DFT results

PBEsol ΔSCF on r2SCAN+rVV10 geometries predicts that a surface Hf atom (bonded to 6 O, and to O of the adsorbate; 1.9 Å below the adsorbate-free surface's top heavy atom) beside the adsorbed product of the step O-H* + Ti(OiPr)4 → O-Ti(OiPr)3* + iPrOH on hydroxyl-covered m-HfO2(-111) with terminal OH at 2.3/nm², bridging OH at 2.3/nm² and H2O at 2.3/nm² (surface coverage 0.76 nm⁻²) (remark: its lab check passed, but had no case like this; its calibration, in a metal, may not carry over; the product may have lower forms; less sure for a transition metal in a compound) has an E_B(Hf 4f7/2) (adsorbate-free surface E_vac = 0, calibrated to one experimental line) of 20.56 eV.